Computed values

| Crystal | Case | Theory | Remark | Result |
|---|---|---|---|---|
| clean tungsten (110) surface | reaction [C5H14NSi]* + HfCp(OMe)3 → OMe* + [C5H14NSi]Hf(C5H5)(OMe)2* (HfCp(OMe)3 = (cyclopentadienyl)trimethoxohafnium) at a full inhibitor layer of (dimethylamino)trimethylsilane (bound by SiMe3(NMe2) → SiC5H14N* + ½ H2; 2.0 per nm²), lateral cell area: 1.48 nm² | optB88-vdW//r2SCAN+rVV10 | not checked against measurements | transition-state energy referenced to the reactants at infinite separation 1.64 eV; activation barrier from the adsorbed state 2.55 eV; reaction energy from the separated reactants to the adsorbed products 0.48 eV |
| clean ruthenium (0001) surface | reaction C2H3O2* + NH3 → AcOH + NH2* at a full inhibitor layer of acetic acid (bound by AcOH → C2H3O2* + ½ H2; 7.6 per nm²), lateral cell area: 1.57 nm² | RPBE//r2SCAN+rVV10 | r2SCAN+rVV10 missed its lab check on layers' densities and losses | transition-state energy referenced to the reactants at infinite separation 2.16 eV; reaction energy from the separated reactants to the adsorbed products 2.00 eV; reaction energy from the separated reactants to the separated products 0.29 eV; gaseous product desorption energy -1.71 eV |
| amorphous SiO2 with 4.1×10¹⁴ OH/cm² | reaction O-H* + Mo(cht)(CO)3 → O-Mo(CO)3(cht·H)* (Mo(cht)(CO)3 = tricarbonyl(cycloheptatriene)molybdenum) at a full inhibitor layer of butylphosphonic acid (bound by BuPO3H2 + OH* → PC4H10O3* + H2O; 3.4 per nm²), lateral cell area: 1.45 nm² | HSE06-D3(BJ)//r2SCAN+rVV10 | not checked against measurements; an unconfirmed saddle; one patch of a glass that a learned potential made; the slab has a lower form | transition-state energy referenced to the reactants at infinite separation 2.30 eV; activation barrier from the adsorbed state 3.08 eV; E_TS(inhibited) − E_TS(uninhibited), each at its best site 2.33 eV |
| amorphous Si3N4 film surface with NH2 and NH site densities of 4.3 and 4.3 nm⁻², respectively | reaction [C2F3O2]* + Hf(NMe2)4 → NMe2* + [C2F3O2]Hf(NMe2)3 (Hf(NMe2)4 = tetrakis(dimethylamido)hafnium) at a full inhibitor layer of CF3COOH (bound by CF3COOH + NH2* → C2O2F3* + NH3; 3.4 per nm²), less one molecule per cell,, lateral cell area: 1.16 nm² | HSE06-D3(BJ)//r2SCAN+rVV10 | not checked against measurements; an unconfirmed saddle; its edge-sharing tetrahedra may be unusually reactive; one patch of a glass that a learned potential made; the slab has a lower form | transition-state energy referenced to the reactants at infinite separation 1.54 eV; activation barrier from the adsorbed state 2.29 eV |